Calculated properties

We ran r2SCAN+SOC on a neutral Pt vacancy in intermetallic Pt₂Pd₈Sn (#2) (33-atom supercell, referenced to the pure elements) (remark: doubtful: it includes the strain energy of another functional's geometry) and found that its E_f is 1.4 eV.

We ran PET-OMat-S (machine-learned potential) on a neutral H interstitial in In2AlN2As (P3m1) (24-atom cell, from the pure elements) and found that its E_f is 0.4 eV.

We ran rev-vdW-DF2 on a neutral Ge vacancy (site 4 of 6) in Ge11Si (C2) (48-atom cell, Si-rich) (remark: doubtful: it includes the strain energy of another functional's geometry) and found that its E_f is 1.4 eV.

We ran r2SCAN on a neutral Zn-on-Sc antisite in Sc3Co2Zn3 (P-62m) (24-atom cell, from the pure elements) and found that its E_f is 1.2 eV.